Calculated properties

1. bare monoclinic ZrO2(001), surface Zr atom (bonded to 6 O, and to O of the adsorbate; 1.1 Å below the adsorbate-free surface's top heavy atom) beside reacted MeOH (split into CH3O (on Zr) and H (on O)), coverage 0.93 per nm²: PBEsol ΔSCF on r²SCAN+rVV10 geometries (remark: its lab check passed, but had no case like this; the surface is metastable, as it has a lower form; other products may be lower; less sure for a transition metal in a compound) zirconium 3d5/2 core-electron binding energy shift (ΔCEBE) from the same level in the substrate 0.33 eV
2. titanium(IV) carbide (Fm-3m), interstitial S (S_i) diffusion, resting configuration: S substitutes for C and expels it, in 1 bar H2S + 1 bar H2, ideal dilute solution without compound formation: PBEsol + harmonic transition-state theory on rescaled r²SCAN geometries and vibrations (remark: not checked against measurements; the lowest interstitial has a host atom off its site, which may take a high barrier to reach; in the undisturbed crystal it would dissolve less, bind to vacancies much more strongly and perhaps move faster; a lower path may have been missed; reaching this path from the most stable site may cost more) base-10 logarithm of the permeability in atoms per meter per second at 100 °C -96.4, base-10 logarithm of the permeability in atoms per meter per second at 400 °C -44.6, base-10 logarithm of the permeability in atoms per meter per second at 800 °C -20.5
3. amorphous GaZnO_x (Ga/Zn = 1/2), Zn atom (bonded to 4 O; 2.55 Å from the defect) at interstitial H (charge +1; as a hydroxyl; nearest metals Ga at 2.4 Å, Zn at 2.5 Å, Zn at 2.5 Å, Zn at 2.7 Å and Zn at 2.7 Å): HSE06 on r²SCAN geometries (remark: such values missed their lab check; a learned potential made the glass; includes a lasting rearrangement of the glass) QCC C_Q for Zn-67 24.5 MHz
4. reaction Hf(N(CH3)2)3(NH2)(Cp)* → Hf(N(CH3)2)3(Cp)* + NH2* on Hf/N-terminated HfN(100): harmonic transition-state theory on r²SCAN+rVV10//rev-vdW-DF2 (remark: the same calculation in rev-vdW-DF2 missed its lab check on barriers; only an estimate, as no saddle converged) log10 of the forward rate constant in s⁻¹ at 200 °C 2.9, log10 of the forward rate constant in s⁻¹ at 300 °C 4.6, log10 of the forward rate constant in s⁻¹ at 400 °C 5.8, log₁₀(k_−1/s⁻¹), reverse step, per site with θ = 1 for each reacting adsorbate, T = 300 °C 10.3
5. ordered AlSb0.75As0.25 (P-43m), point defect B_As, ordered alloy: HSE06 hybrid DFT maximum stable charge state 0.00 e, lowest stable charge state -2 e
6. HfZrO4 (Pc), Rh on Hf's site, polar orthorhombic phase, Hf and Zr in alternate (001) planes, charge +1, spin 1, about C1 symmetry, nucleus: Zr with 7 O at 2.03 to 2.33 Å, 3.4 Å from the atom with the most spin: DD-PBE0 on HSE06 geometries (remark: hardly checked against measurements for such a metal; the isotropic part lacks core polarization) ⁹¹Zr dipolar hyperfine term T (A∥ = a_iso + 2T) -0.69 MHz
7. tetragonal (P42/nmc) HfO2 doped with 12.5 at.% Ti (cation basis), in-plane lattice fixed to the polar phase's (001) plane at +2% biaxial strain, most stable orientation of this phase, one Hf28Ti4O64 special quasirandom structure: HSE06 on r²SCAN+rVV10 geometries (remark: the same calculation in r2SCAN+rVV10 missed its lab check; the tetragonal cell is distorted, and is tetragonal only on average) relative energy with respect to the ferroelectric Pca2_1 film 5.6 meV per formula unit
8. reaction Mo(CH3C(CH2)(CH3)N)((CH3)3CN)(N(CH3)2)2* → Mo((CH3)3CN)(N(CH3)2)2* + CH3C(CH2)(CH3)N* on Mo/Si-terminated tetragonal MoSi2(110): rev-vdW-DF2 (remark: this method missed its lab check; the barrier may be too low, as DFT didn't follow the whole path) forward barrier Ea,fwd, referenced to the adsorbed reactant 0.52 eV
9. clean (100) surface of MgO, O atom (bonded to C, and to 4 Mg of the surface) of intact adsorbed Mo(CO)6, coverage 0.71 × 10¹⁴ cm⁻²: r²SCAN+rVV10 (remark: a bond of the surface opens) O–C bond length 1.41 Å, shortest O–Mg_surf bond distance 2.11 Å, length of the longest bond from oxygen to surface magnesium 2.35 Å, z − z(top heavy atom of the adsorbate-free surface) 0.3 Å
10. NH2- and H-passivated Si(100)-2×1 (one of each per dimer, NH2 lining one side of the row and H the other), Ru atom (in O2Ru; bonded to 2 O, and to 3 Si of the surface) of reacted RuO4 (split into ORu (on Si) and 3 × O (on Si)), coverage 0.85 × 10¹⁴ cm⁻²: HSE06 ΔSCF on r²SCAN+rVV10 geometries (remark: not checked against measurements; other products may be lower; less sure, as electrons probably drifted into a level that the hole pulls down; less sure for a transition metal in a compound) Ru 3d5/2 core-level shift with respect to Ru bound to 4 O atoms in gaseous RuO4 -12.51 eV
11. amorphous In-Ga-Zn oxide (In:Ga:Zn = 2:3:1), O atom (bonded to 2 In and 1 Ga; 2.66 Å from the defect) at an O vacancy holding one H (charge -1; as H on metal; the missing O was bonded to 2 In and 2 Ga; nearest metals Ga at 1.8 Å, In at 2.4 Å, Ga at 2.5 Å, In at 3.1 Å and In at 3.3 Å): HSE06 on r²SCAN geometries (remark: such values missed their lab check; a learned potential made the glass; it may ionize in a larger cell; metals trap two of the electrons, and in HSE06 such forms are almost never as stable as charge +1) ¹⁷O quadrupole coupling C_Q (eQV_zz/h) 6.21 MHz
12. corundum (aluminum(III) oxide), Si_Al-Si_Al complex, charge -1, spin 1/2, about C3 symmetry, nucleus: Al with 6 O at 1.84 to 2.03 Å, 3.16 Å from the atom with the most spin, mean of 3 alike: DD-PBE0 on HSE06 geometries (remark: this charge is never the stable one; the isotropic part lacks core polarization) ²⁷Al Fermi contact coupling A_iso 6.49 MHz, ²⁷Al anisotropic hyperfine constant b (A∥ = a + 2b) 0.72 MHz
13. single Cd adatom on a free-standing pristine 1T-PtS2 monolayer: RPBE on r²SCAN+rVV10 geometries (remark: the same calculation in r2SCAN+rVV10 missed its lab check; may not be converged) E_bind at the most favourable binding site, free-atom reference, positive when bound -0.38 eV
14. outward F migration at the Ni-terminated (100) surface of Ni2Si in its δ phase, b < a < c setting, F coverage 1.9 nm⁻², lowest-energy site ≤ 2.15 Å deep → lowest-energy surface site: rev-vdW-DF2 + harmonic transition-state theory (remark: not checked against measurements; rough, as the saddle is mainly a motion of other atoms; the saddle leads to a state with a displaced host atom) log10 of the rate coefficient in 1/s at 200 °C 8.8, log10 of the rate coefficient in 1/s at 300 °C 9.5, log10 of the rate coefficient in 1/s at 400 °C 10.0
15. α-cristobalite SiO2 (101) with 4.9 Q3 silanols/nm², after 2.5 HCl/nm² was added, one impact of a neutral 50 eV Ar atom, incident along the normal, on a line that passes 1.64 Å from O 0.3 Å below the top and 1.97 Å from H at the top, slab at 0 K, depths below the host's highest atom, negative above it: r²SCAN molecular dynamics (remark: one trajectory, not a mean) kinetic energy (KE) of the substrate atoms at a simulation time of 0.8 fs 0.00 eV, kinetic energy (KE) of the substrate atoms at a simulation time of 5 fs 0.00 eV, kinetic energy (KE) of the substrate atoms at a simulation time of 9.2 fs 0.00 eV, kinetic energy (KE) of the substrate atoms at a simulation time of 13.4 fs 0.00 eV, kinetic energy (KE) of the substrate atoms at a simulation time of 17.6 fs 0.01 eV, kinetic energy (KE) of the substrate atoms at a simulation time of 21.8 fs 0.17 eV
16. gas-phase protolysis Cu(iPr-amd) + (CH3)2NNH2 → Cu(CH3N(CH3)NH) + HiPr-amd, HiPr-amd: N,N'-diisopropylacetamidine, iPr-amd: N,N'-diisopropylacetamidinate: transition-state theory with Eckart tunneling on PW6B95-D3(BJ)//ωB97X-D3(BJ) (remark: the same calculation in ωB97M-V missed its lab check on rates; in ωB97M-V at 300 °C it's limited by the products' separation, so only an upper bound; overstated, as the saddle lies below the reactants) decadic logarithm of the reaction rate constant in cm³ per molecule per second at 100 °C in the high-pressure limit -14.2, decadic logarithm of the reaction rate constant in cm³ per molecule per second at 200 °C in the high-pressure limit -13.0, decadic logarithm of the reaction rate constant in cm³ per molecule per second at 300 °C in the high-pressure limit -12.2, decadic logarithm of the reaction rate constant in cm³ per molecule per second at 400 °C in the high-pressure limit -11.7
17. reaction Ni(tmeda)Cl2* + Si* → Ni(tmeda)Cl* + SiCl* on Ni/Si-terminated NiSi(111) precovered with 2.6 Si per nm², 1.54 nm² cell, tmeda: tetramethylethylenediamine: harmonic transition-state theory on rev-vdW-DF2 (remark: this method missed its lab check on clean surfaces' barriers; an adsorbed state may be short-lived; may be too fast, as any rise to the separated fragments isn't counted; further bonds break past the saddle) log10 of the forward rate constant in site⁻¹ s⁻¹ at 200 °C and unit coverages 7.5, log10 of the forward rate constant in site⁻¹ s⁻¹ at 300 °C and unit coverages 8.5, log10 of the forward rate constant in site⁻¹ s⁻¹ at 400 °C and unit coverages 9.1
18. a free-standing (001) film of 6 cation layers cut from polar orthorhombic (Pca21) ZrO2, polar axis c, 1×2 cell, with 2 × (OH⁻ added on the positive face and H⁺ added on the negative face), doped with 1 Al for Zr and 1 F for O per 53 Å² cell, dopants in the outermost cation layer at the polarization's positive face: r²SCAN on r²SCAN+rVV10 geometries (remark: not checked against measurements; sensitive to the arrangement of H) Δ[E_vac(+P face) − E_vac(−P face)] on doping -0.09 eV
19. the reaction RhCp(CO)2* + O* → Rh(CO)2* + cyclo[CH(O)CHCHCHCH]* on Rh(211) precovered with 7.9 O per nm², 1.78 nm² cell: optB88-vdW//rev-vdW-DF2 (remark: the same calculation in rev-vdW-DF2 missed its lab check on clean surfaces' barriers; the layer rearranges into a higher form than its reference, and a lower one may exist; an adsorbate's ring lies on the surface, and has nearly left its metal) reaction barrier referenced to the separately adsorbed reactants 1.31 eV
20. amorphous InGaO_x (In/Ga = 1/5), O atom (bonded to 3 Ga; 3.28 Å from the defect) at an O vacancy holding one H (charge -1; as H on metal; the missing O was bonded to 3 Ga; nearest metals Ga at 1.8 Å, Ga at 1.8 Å, Ga at 2.6 Å, Ga at 3.4 Å and Ga at 3.5 Å): HSE06 on r²SCAN geometries (remark: such values missed their lab check; a learned potential made the glass; metals trap two of the electrons, and in HSE06 such forms are almost never as stable as charge +1; includes a lasting rearrangement of the glass) ¹⁷O quadrupole coupling C_Q (eQV_zz/h) 4.92 MHz
21. the aqueous cleavage of the Si-Si bond of SiH(SiH3)2-SiH3 (a cluster model of silicon) by HF, 6 further explicit waters, etchant at 1 mol/L, direct path with no adduct: ωB97M-V/SMD//B3LYP-D4 (remark: this method missed its lab check) gas-phase ΔEel part of the activation Gibbs energy at 25 °C 91.6 kJ mol⁻¹, solvation contribution to the Gibbs free energy of activation (implicit solvent, 25 °C) -25.0 kJ mol⁻¹, ΔZPE term of the free-energy barrier ΔG‡ at 25 °C -1.4 kJ mol⁻¹, thermal enthalpy component of the free energy barrier at 25 °C 2.6 kJ mol⁻¹, −TΔS‡ at 25 °C 49.1 kJ mol⁻¹
22. gaseous OsF2, name: osmium difluoride: G0W0@ωB97X-D3(BJ)//ωB97X-D3(BJ) (remark: not checked against measurements) negative of the energy of occupied level 7 relative to vacuum, counted from the highest, degenerate levels grouped 14.8 eV, negative of the energy of occupied level 8 relative to vacuum, counted from the highest, degenerate levels grouped 14.9 eV, negative of the energy of occupied level 9 relative to vacuum, counted from the highest, degenerate levels grouped 16.0 eV, negative of the energy of occupied level 10 relative to vacuum, counted from the highest, degenerate levels grouped 16.8 eV, negative of the energy of occupied level 11 relative to vacuum, counted from the highest, degenerate levels grouped 17.3 eV, negative of the energy of occupied level 12 relative to vacuum, counted from the highest, degenerate levels grouped 35.7 eV
23. H diffusion along the coincidence interface of Mo(110) with Ti-terminated TiN(111), surface cell ratio 14:13, misorientation 0.8°, ε1 = 0.2% and ε2 = -2.7% in TiN: r2SCAN meta-GGA (remark: this method missed its lab check; an idealized interface) Ea along [-111], with any defect formation energy included 0.64 eV, Ea along [1-12], with any defect formation energy included 0.64 eV, activation energy difference relative to bulk diffusion, along the easiest direction 0.47 eV, activation energy of the triple product sδD_gb minus that of bulk diffusion (easiest direction) -0.58 eV
24. 4H-carborundum, Sc_Si-V_C complex, 4H polytype, charge -2, spin 1/2, on the hexagonal site of C and the quasi-cubic site of Si, about Cs symmetry, nucleus: C with 4 Si at 1.88 to 1.95 Å, 3.4 Å from the atom with the most spin, mean of 2 alike: r²SCAN on HSE06 geometries Voronoi spin population of the atom 0.071 electrons
25. red copper oxide (Pn-3m), point defect H_i, spin-polarized, total moment 1 μB at charge state 0 and 0 μB at charge state -1, not the lowest-energy structure but a metastable one at charge state -1: r2SCAN meta-GGA (remark: one charge would lose its carrier to a band; this method missed its lab check) ε(0/-1) − Ev 1.01 eV, Ec − ε(0/-1) -0.22 eV
26. anatase-type TiO2 doped with 1 Ti-site Dy and 1 O-site F per 16 formula units, relaxed to zero stress, lowest-energy configuration sampled, SG P1, axes as in ideal anatase, a ≤ b: DFT-LDA (remark: not checked against measurements; functionals give different space groups) unit-cell dimension a 3.746 Å, b lattice parameter 3.764 Å, unit cell parameter c 9.702 Å, formula-unit volume 34.20 Å3, largest absolute difference between a cell angle and 90° 0.2 deg
27. diamond(100)-(2×1) surface whose dimer atoms each carry one H, etch step (*C)2(*CH)CH + OH(g) → (*C)2(*CH)C• + H2O(g) (OH• taking H), periodic surface cell, 1.01 nm² in area: r²SCAN+rVV10 (remark: not checked against measurements) E_ads before reaction (negative = bound) -0.33 eV, overall reaction energy, separated reactants to separated products -0.69 eV, ΔE from separated reactants to adsorbed products, prior to desorption -1.04 eV, desorption energy of the gaseous reaction product 0.35 eV
28. amorphous InZnO_x (In/Zn = 1/1), Zn atom (neighbours O at 1.92, 1.96 and 1.97 Å; H at 1.64 Å; nearest metal Zn at 2.71 Å; 1.64 Å from the defect) at interstitial H (charge -1; as H on metal; nearest metals Zn at 1.6 Å, In at 1.9 Å, Zn at 2.2 Å, In at 3.2 Å and In at 3.2 Å): HSE06 on r²SCAN geometries (remark: such values missed their lab check; a learned potential made the glass; usually not the lowest form at this charge) QCC C_Q for Zn-67 -10.1 MHz, asymmetry ηQ of the quadrupole coupling tensor 0.72
29. Si4O5N2 (amorphous), reaction Si-O + HBr → Si-Br + H-O of one molecule with one Si-O bond, unperturbed host, one bond chosen as typical (1.66 Å): attacked Si coordinated by 3 O and 1 N, leaving O by 2 Si, angle to the bond 93°: r²SCAN+rVV10 (remark: a learned potential made the glass) Bader effective charge of the Si being attacked 3.22 e, atoms-in-molecules (AIM) net charge of the leaving oxygen -1.62 e
30. amorphous InGaZnO4 surface model (OH coverage = 6.9 nm⁻²), band of the symmetric W-O stretch of O bonded to Ga and W (mixed with the Ga-O stretch of O bonded to Ga and W; one mode per cell) at the reacting site after the step O-H* + O-WF5* → (O)2WF4* + HF (earlier: WF6 binds at O-H and loses F as HF), computational cell 1.2 nm² in area: rev-vdW-DF2 (remark: one small patch, and a learned potential made the glass; the product may have lower forms) average interatomic distance in the bonds that stretch 1.829 Å
31. protolysis reaction MoI4(g) + HN(CH3)2(g) → Mo(N(CH3)2)I3(g) + HI(g): PW6B95-D3(BJ)//ωB97X-D3(BJ) (remark: the same calculation in ωB97M-V missed its lab check on transition metals' reaction enthalpies) ΔH of reaction at 298 K 27.3 kJ mol⁻¹
32. the reaction TiI2* → TiI* + I* on Si/Ti-terminated Ti5Si3(0001): r²SCAN+rVV10//rev-vdW-DF2 (remark: the same calculation in rev-vdW-DF2 missed its lab check; run without spin, with rev-vdW-DF2's change with spin added) forward barrier Ea,fwd, referenced to the adsorbed reactant 0.06 eV